Simulation summary

Q: What does PBEsol+D3(BJ) give for Li4SrAs2 [R-3m] (remark: doubtful: it includes the strain energy of another functional's geometry)?
A: The energy of formation is -0.89 eV per atom.

Task: estimate the HSE06+D3(BJ) result for InBr2I [P-1] (pressure: 2 GPa).
Answer: calculated band gap 2.99 eV

Q: What does PET-OMAD-S (machine-learned potential) give for Sc6Ga2N [Fm-3m] (remark: without LO-TO splitting)?
A: The top optical phonon is 495 cm⁻¹.

Q: What does PBEsol give for Li2CdSnTe3Se [Cm] (remark: doubtful)?
A: The mean electron mass is 0.22 electron masses.

Measurements on Au (phase not stated) find a band gap of 0 eV (a metal, no gap).
Q: What does WC give for bcc Au?
A: The calculated band gap is 0.00 eV.

Q: What does r2SCAN give for ordered Na1.5Li0.5SrO2 [Cm] (under biaxial strain of +2% in the (100) plane)?
A: The longest distance from O to its first shell of neighbours is 2.644 Å and the strain normal to the (100) plane is -2.038 %.

Q: What does PET-OMat-S (machine-learned potential) give for Sc3Co2Ga [P4/mmm] (-3.6% axial strain along [001] at fixed cross-section) (remark: without LO-TO splitting)?
A: The top optical phonon is 310 cm⁻¹.

Q: What does r2SCAN give for chalcopyrite MgGeAs2?
A: The energy of formation is -0.36 eV per atom.